According to r²SCAN+rVV10, the (010) facet of In4S3 (indium sulfide) (space group Pnnm) has a VBM depth below vacuum of 5.21 eV.
According to r²SCAN+rVV10, the Sn3Se3S(101) surface (space group P21/m) has a VBM depth below vacuum of 5.08 eV.
According to r²SCAN+rVV10, the ZrGeO3(0001) surface (space group R-3) has a VBM depth below vacuum of 5.87 eV.
At the r²SCAN+rVV10 level, the (010) facet of CuCdGaS3 (copper cadmium gallium sulfide) (space group Cm) shows a VBM depth below vacuum of 5.39 eV.
According to r²SCAN+D4, the Bi2SeS2(0001) surface (space group R-3m) has a VBM depth below vacuum of 6.44 eV.
According to r2SCAN meta-GGA, the (110) surface of Sc2TiO5 (space group Cmcm) has a VBM depth below vacuum of 6.44 eV.
At the r2SCAN meta-GGA level, the α-bismuth niobate(010) surface shows a VBM depth below vacuum of 5.56 eV.
According to r2SCAN meta-GGA, the (102) surface of ZrCuSiAs-type LaMnAsO (space group P4/nmm) has a VBM depth below vacuum of 3.59 eV.
At the r²SCAN+rVV10 level, the PbCl2-type barium chloride(011) surface shows a VBM depth below vacuum of 7.32 eV.
According to r2SCAN meta-GGA, the (10-14) facet of RbCd4As3 (rubidium cadmium arsenide) (space group R-3m) has a VBM depth below vacuum of 3.78 eV.
According to r²SCAN+rVV10, the (110) surface of Tl2ZnSnS4 (space group I-42m) has a VBM depth below vacuum of 4.86 eV.
At the r2SCAN meta-GGA level, the (102) surface of tetragonal NaTaO3 (space group P4/mbm) shows a VBM depth below vacuum of 6.69 eV.
According to r²SCAN+rVV10, the (100) surface of Ag2SiSeS2 (space group Cmc21) has a VBM depth below vacuum of 5.90 eV.
According to r2SCAN meta-GGA, the Al2GeO5(110) surface (space group Pnnm) has a VBM depth below vacuum of 7.88 eV.
According to r²SCAN+rVV10, the (102) facet of MgGa2SnN4 (magnesium gallium tin nitride) (space group I-42m) has a VBM depth below vacuum of 5.10 eV.
At the r²SCAN+rVV10 level, the LaHI2(0001) surface (space group P63/mmc) shows a VBM depth below vacuum of 6.68 eV.